## tetragonal CuNi$_3$Fe$_2$ (space group P4/mmm), +0.75% biaxial strain parallel to (110)
DFT (PBEsol) results
strain along the (110) plane normal: -0.985 %

## D022 TaPd3 (space group I4/mmm), -0.5% biaxial strain in the (110) plane
r2SCAN meta-GGA results
strain along the (110) plane normal: 0.404 %

## tetragonal CuZn$_7$O$_8$ (space group P4/mmm), -2% biaxial strain parallel to (110)
r2SCAN meta-GGA results
strain along the (110) plane normal: 2.063 %

## tetragonal ordered InP$_{0.4}$As$_{0.6}$ (space group I-4m2), -0.8% biaxial strain parallel to (110)
HSE06 hybrid DFT results
strain along the (110) plane normal: 0.715 %

## stannite ZnCu$_2$GeSe$_4$ (space group I-42m), +0.75% biaxial strain parallel to (110)
r2SCAN meta-GGA results
strain along the (110) plane normal: -0.562 %

## tetragonal TiHfSr$_3$O$_7$ (space group I4mm), +2.25% biaxial strain parallel to (110)
r2SCAN meta-GGA results
strain along the (110) plane normal: -1.475 %

## tetragonal ordered Sn$_{0.2}$Ge$_{0.8}$Se$_{0.6}$Te$_{0.4}$ (space group I4mm), -1% biaxial strain parallel to (110)
r2SCAN meta-GGA results
strain along the (110) plane normal: 0.058 %

## tetragonal IrCo$_3$Fe$_2$Ti$_6$ (space group I4mm), -4.5% biaxial strain parallel to (110)
DFT (PBEsol) results
strain along the (110) plane normal: 6.159 %

## cubic CuTi$_3$ (space group Pm-3m), +1% biaxial strain parallel to (110)
DFT (PBEsol) results
remark: doubtful
strain along the (110) plane normal: -1.576 %

## tetragonal Pt$_6$FeCr (space group P4/mmm), -1.6% biaxial strain parallel to (110)
r2SCAN meta-GGA results
strain along the (110) plane normal: 1.888 %

## MnSn2 (space group I4/mcm), +1.2% biaxial strain in the (110) plane
r2SCAN meta-GGA results
strain along the (110) plane normal: -0.837 %

## tetragonal CoTa$_2$ (space group I4/mcm), +2% biaxial strain parallel to (110)
r2SCAN meta-GGA results
strain along the (110) plane normal: -2.284 %

## tetragonal PtRh$_3$Y$_4$ (space group P4/mmm), +2% biaxial strain parallel to (110)
r2SCAN meta-GGA results
strain along the (110) plane normal: -1.925 %

## rutile TaO2 (space group P42/mnm), -2.4% biaxial strain in the (110) plane
r2SCAN meta-GGA results
strain along the (110) plane normal: 0.842 %

## tetragonal Cu$_2$NiCoLa$_2$Si$_4$ (space group P4mm), +3% biaxial strain parallel to (110)
r2SCAN meta-GGA results
strain along the (110) plane normal: -2.650 %

## tetragonal Al$_3$Ir$_2$Mn (space group P4/mmm), -3.6% biaxial strain parallel to (110)
DFT (PBEsol) results
strain along the (110) plane normal: 2.515 %